First-principles data

AlNbC2 (R-3m) by mBEEF (remark: doubtful: it includes the strain energy of another functional's geometry) → ΔH_f -0.12 eV/atom
tetragonal ScCoC2 (P4/nmm, #129) by MS-B86bl (remark: doubtful: it includes the strain energy of another functional's geometry) → ΔH_f -0.33 eV/atom
trigonal CdAt2 (P-3m1, #164), two-dimensional crystal, layer number N = 1 by TPSS (remark: doubtful: it includes the strain energy of another functional's geometry) → ΔH_f -0.65 eV/atom
hexagonal Ti4NiGaN2 (P-6m2, #187) by DFT (PBEsol) → ΔH_f -1.21 eV/atom
triclinic Ni8SnAs2 (P-1, #2) by DFT (r2SCAN) → ΔH_f -0.16 eV/atom
monoclinic PdTa2Te6 (C2/m, #12) by rev-vdW-DF2 (remark: doubtful: it includes the strain energy of another functional's geometry) → ΔH_f -0.27 eV/atom
orthorhombic Hf2IrPd (Cmcm, #63) by hybrid DFT (HSE06) (remark: doubtful: it includes the strain energy of another functional's geometry) → ΔH_f -0.96 eV/atom
monoclinic Mo3S2Se3Te (Cm, #8) by SG4 (remark: doubtful: it includes the strain energy of another functional's geometry) → ΔH_f -0.72 eV/atom
B19 WIr by PET-OMat-S (machine-learned potential) → ΔH_f -0.30 eV/atom
cubic Rb2LiAlH6 (Fm-3m, #225) by MACE-MPA-0 (machine-learned potential) → ΔH_f -0.30 eV/atom
HfTaCrN3 (C2/m) by MS1 (remark: doubtful: it includes the strain energy of another functional's geometry) → ΔH_f -1.03 eV/atom
Zr2TiSn2Se10 (C2/m) by DFT (r2SCAN) (remark: doubtful: it includes the strain energy of another functional's geometry) → ΔH_f -1.03 eV/atom
monoclinic WTi2SiC4 (Pm, #6) by hybrid DFT (HSE06) → ΔH_f 0.01 eV/atom
tetragonal Cu8In (I4/mmm, #139) by r2SCAN+D3(BJ) → ΔH_f 0.02 eV/atom
tetragonal Ta4IrCo (P4/mcc, #124) by DFT (PBEsol) → ΔH_f -0.32 eV/atom
orthorhombic NbWSSe3 (Pmn2_1, #31) by DFT (LDA) (remark: doubtful: it includes the strain energy of another functional's geometry) → ΔH_f -0.84 eV/atom
monoclinic La2PdPtSi2 (Pc, #7) by BEEF-vdW (remark: doubtful: it includes the strain energy of another functional's geometry) → ΔH_f -1.01 eV/atom
hexagonal RhAl6Ge2 (P-62m, #189) by DFT (LDA) (remark: doubtful: it includes the strain energy of another functional's geometry) → ΔH_f -0.29 eV/atom
tetragonal CaMnFeSi2 (I-4m2, #119) by DFT (PBEsol) → ΔH_f -0.48 eV/atom
tetragonal Pd5Au2Sb (I4/mmm, #139) by PET-OMat-S (machine-learned potential) → ΔH_f -0.28 eV/atom
Sr2PdAg (Fm-3m) by DFT (PBEsol) → ΔH_f -0.36 eV/atom
triclinic KHSeO3 (P-1, #2) by DFT (r2SCAN) → ΔH_f -1.29 eV/atom; vs expt.: KHSeO3 (phase not stated): formation enthalpy = -773.49 kJ/mol (polycrystal, 298.15 K, solution calorimetry)
Ge3Si (P21/m) by DFT (r2SCAN) → ΔH_f 0.03 eV/atom
tetragonal MgNb2Ir3 (P4/mmm, #123) by DFT (LDA) (remark: doubtful: it includes the strain energy of another functional's geometry) → ΔH_f -0.49 eV/atom
rhombohedral Pt6Al8Si (R-3, #148) by DFT (r2SCAN) → ΔH_f -1.01 eV/atom
monoclinic Rh7Pt5 (C2/m, #12) by r2SCAN+rVV10 (remark: doubtful: it includes the strain energy of another functional's geometry) → ΔH_f -0.02 eV/atom
rhombohedral HfNb2MoO6 (R3, #146) by DFT (PBEsol) → ΔH_f -2.33 eV/atom
monoclinic ordered AlP0.4As0.4Sb0.2 (Cm, #8) by PET-OMAD-S (machine-learned potential) → ΔH_f -0.40 eV/atom
monoclinic ordered CsCuCdSe0.5S1.5 (Cm, #8) by vdW-DF2 → ΔH_f -0.88 eV/atom
monoclinic YSc2In3Te6 (C2/m, #12) by DFT (LDA) → ΔH_f -0.92 eV/atom
tetragonal HfRhNiZn (I-4m2, #119) by hybrid DFT (HSE06) (remark: doubtful: it includes the strain energy of another functional's geometry) → ΔH_f -0.70 eV/atom
tetragonal Cd2GeSe4 (I-42m, #121) by SCAN+rVV10 (remark: doubtful: it includes the strain energy of another functional's geometry) → ΔH_f -0.49 eV/atom